With r2SCAN, we obtain for Y2Ir5SnSi2 (P4/mbm) an electrons per atom (filled shells, Sn 5p) of 2.7, a band centre from the Fermi level (filled shells, Sn 5p) of -4.19 eV, an electrons per atom (filled shells, Si 3p) of 2.7 and a band centre from the Fermi level (filled shells, Si 3p) of -5.21 eV.
With r2SCAN, we obtain for Ca3Ga2Al9 (Immm) an electrons per atom (filled shells, Ga 4s) of 1.2, a band centre from the Fermi level (filled shells, Ga 4s) of -6.33 eV, an electrons per atom (filled shells, Ga 4p) of 2.3, a band centre from the Fermi level (filled shells, Ga 4p) of -3.72 eV, an electrons per atom (filled shells, Al 3p) of 2.3 and a band centre from the Fermi level (filled shells, Al 3p) of -3.27 eV.
Calculations on CaPd6Bi4 (P-6m2) with r2SCAN yield an electrons per atom (filled shells, Pd 4d) of 9.4, a band centre from the Fermi level (filled shells, Pd 4d) of -2.97 eV, an electrons per atom (filled shells, Bi 6s) of 1.7, a band centre from the Fermi level (filled shells, Bi 6s) of -11.48 eV, an electrons per atom (filled shells, Bi 6p) of 3.4 and a band centre from the Fermi level (filled shells, Bi 6p) of -3.53 eV.
With r2SCAN, we obtain for Ca5LaMg6 (Immm) an electrons per atom (filled shells, La 5d) of 3.3, a band centre from the Fermi level (filled shells, La 5d) of -1.00 eV, an electrons per atom (filled shells, La 4f) of 0.1 and a band centre from the Fermi level (filled shells, La 4f) of -0.50 eV.
Calculations on MgCu2Au8 (C2/m) with r2SCAN yield an electrons per atom (filled shells, Cu 3d) of 9.8, a band centre from the Fermi level (filled shells, Cu 3d) of -2.38 eV, an electrons per atom (filled shells, Au 5d) of 9.8 and a band centre from the Fermi level (filled shells, Au 5d) of -4.59 eV.
Calculations on Sm2Co(SO4)2(TeO3)2 (P-1) with r²SCAN+U yield an electrons per atom (filled shells, Te 5p) of 1.9, a band centre from the valence band top (filled shells, Te 5p) of -4.41 eV, an electrons per atom (filled shells, S 3p) of 1.2, a band centre from the valence band top (filled shells, S 3p) of -7.13 eV, an electrons per atom (filled shells, O 2p) of 4.9 and a band centre from the valence band top (filled shells, O 2p) of -3.38 eV.
With r2SCAN, we obtain for ScIr2Ga (Fm-3m) an electrons per atom (filled shells, Ga 4p) of 2.4 and a band centre from the Fermi level (filled shells, Ga 4p) of -4.59 eV.
With r2SCAN, we obtain for MnCoNiGe (F-43m) an electrons per atom (filled shells, Mn 3d) of 5.7, a band centre from the Fermi level (filled shells, Mn 3d) of -3.10 eV, an electrons per atom (filled shells, Co 3d) of 7.9, a band centre from the Fermi level (filled shells, Co 3d) of -2.76 eV, an electrons per atom (filled shells, Ni 3d) of 8.8 and a band centre from the Fermi level (filled shells, Ni 3d) of -3.03 eV.
Calculations on ZnMnIn2O6 (R3) with r²SCAN+U yield an electrons per atom (filled shells, In 5p) of 0.7, a band centre from the valence band top (filled shells, In 5p) of -3.29 eV, an electrons per atom (filled shells, O 2p) of 5.0 and a band centre from the valence band top (filled shells, O 2p) of -2.38 eV.
With r2SCAN, we obtain for SrMnOSe (P2_1/m) an electrons per atom (filled shells, Mn 3d) of 5.4, a band centre from the valence band top (filled shells, Mn 3d) of -2.42 eV, an electrons per atom (filled shells, O 2p) of 5.3, a band centre from the valence band top (filled shells, O 2p) of -2.70 eV, an electrons per atom (filled shells, Se 4p) of 5.1 and a band centre from the valence band top (filled shells, Se 4p) of -2.80 eV.
Calculations on Fe3Pd4Cu2 (C2/m) with r2SCAN yield an electrons per atom (filled shells, Fe 3d) of 6.5, a band centre from the Fermi level (filled shells, Fe 3d) of -3.49 eV, an electrons per atom (filled shells, Pd 4d) of 9.4, a band centre from the Fermi level (filled shells, Pd 4d) of -3.36 eV, an electrons per atom (filled shells, Cu 3d) of 9.8 and a band centre from the Fermi level (filled shells, Cu 3d) of -2.92 eV.
With r²SCAN+rVV10, we obtain for Cs3La2Br9 (R-3c) an electrons per atom (filled shells, Cs 5p) of 6.0, a band centre from the valence band top (filled shells, Cs 5p) of -6.57 eV, an electrons per atom (filled shells, La 5d) of 1.7, an electrons per atom (filled shells, La 4f) of 0.2, a band centre from the valence band top (filled shells, La 4f) of -0.75 eV and an electrons per atom (filled shells, Br 4p) of 5.5.
With r2SCAN, we obtain for ScAu4Zn3 (P4/mmm) an electrons per atom (filled shells, Sc 3d) of 2.0, a band centre from the Fermi level (filled shells, Sc 3d) of -2.79 eV, an electrons per atom (filled shells, Au 5d) of 9.7, a band centre from the Fermi level (filled shells, Au 5d) of -5.10 eV, an electrons per atom (filled shells, Zn 3d) of 10 and a band centre from the Fermi level (filled shells, Zn 3d) of -7.79 eV.
Calculations on ordered SrSn1.5Ge0.5 (Pmm2) with r2SCAN yield an electrons per atom (filled shells, Ge 4p) of 3.2 and a band centre from the Fermi level (filled shells, Ge 4p) of -2.63 eV.
Calculations on K2Pa2Te5 (Cmce) with r²SCAN+rVV10 yield an electrons per atom (filled shells, K 3p) of 6.0, a band centre from the valence band top (filled shells, K 3p) of -14.69 eV, an electrons per atom (filled shells, Pa 6d) of 2.7, an electrons per atom (filled shells, Pa 5f) of 1.8, a band centre from the valence band top (filled shells, Pa 5f) of -1.15 eV and an electrons per atom (filled shells, Te 5s) of 1.7.
Calculations on CaGeP2 (I-42d) with r2SCAN yield an electrons per atom (filled shells, Ge 4s) of 1.2, a band centre from the valence band top (filled shells, Ge 4s) of -10.34 eV, an electrons per atom (filled shells, Ge 4p) of 2.5, an electrons per atom (filled shells, P 3p) of 4.1 and a band centre from the valence band top (filled shells, P 3p) of -2.75 eV.
With r2SCAN, we obtain for KPb2IrO6 (Pnnm) an electrons per atom (filled shells, K 3p) of 6.0, a band centre from the Fermi level (filled shells, K 3p) of -12.94 eV, an electrons per atom (filled shells, Pb 6s) of 1.5, a band centre from the Fermi level (filled shells, Pb 6s) of -6.58 eV, an electrons per atom (filled shells, Pb 6p) of 0.9 and a band centre from the Fermi level (filled shells, Pb 6p) of -3.91 eV.
With r²SCAN+rVV10, we obtain for CsHI (Immm) an electrons per atom (filled shells, Cs 5p) of 6.0, a band centre from the valence band top (filled shells, Cs 5p) of -7.13 eV, an electrons per atom (filled shells, H 1s) of 1.0, a band centre from the valence band top (filled shells, H 1s) of -5.40 eV, an electrons per atom (filled shells, I 5p) of 5.8 and a band centre from the valence band top (filled shells, I 5p) of -0.35 eV.
With r2SCAN, we obtain for GdCd4O(BO3)3 (Cm) an electrons per atom (filled shells, Gd 5d) of 1.2, a band centre from the valence band top (filled shells, Gd 5d) of -2.97 eV, an electrons per atom (filled shells, Gd 4f) of 7.1, a band centre from the valence band top (filled shells, Gd 4f) of -2.48 eV, an electrons per atom (filled shells, Cd 4d) of 9.9 and a band centre from the valence band top (filled shells, Cd 4d) of -6.43 eV.
Calculations on AgUBr6 (P-31m) with r²SCAN+rVV10 yield an electrons per atom (filled shells, Ag 4d) of 9.9, a band centre from the valence band top (filled shells, Ag 4d) of -2.40 eV, an electrons per atom (filled shells, U 6d) of 2.6, an electrons per atom (filled shells, U 5f) of 2.8, a band centre from the valence band top (filled shells, U 5f) of -1.06 eV and an electrons per atom (filled shells, Br 4p) of 5.2.
Calculations on Zr3RhPt2Zn2Al (Amm2) with r2SCAN yield an electrons per atom (filled shells, Zr 4d) of 3.1, a band centre from the Fermi level (filled shells, Zr 4d) of -2.57 eV, an electrons per atom (filled shells, Rh 4d) of 8.6, a band centre from the Fermi level (filled shells, Rh 4d) of -2.71 eV, an electrons per atom (filled shells, Pt 5d) of 8.9 and a band centre from the Fermi level (filled shells, Pt 5d) of -4.16 eV.
With r2SCAN, we obtain for CmMo2O7F (P2/c) an electrons per atom (filled shells, O 2p) of 4.7, a band centre from the valence band top (filled shells, O 2p) of -2.92 eV, an electrons per atom (filled shells, F 2p) of 5.5 and a band centre from the valence band top (filled shells, F 2p) of -3.71 eV.
Calculations on YMgNi2In4 (Amm2) with r2SCAN yield an electrons per atom (filled shells, Y 4d) of 2.2, a band centre from the Fermi level (filled shells, Y 4d) of -2.36 eV, an electrons per atom (filled shells, Ni 3d) of 9.0, a band centre from the Fermi level (filled shells, Ni 3d) of -1.70 eV, an electrons per atom (filled shells, In 5s) of 1.1 and a band centre from the Fermi level (filled shells, In 5s) of -5.99 eV.
With r2SCAN, we obtain for PtAu3Ga2 (Cmc2_1) an electrons per atom (filled shells, Ga 4p) of 2.3 and a band centre from the Fermi level (filled shells, Ga 4p) of -4.20 eV.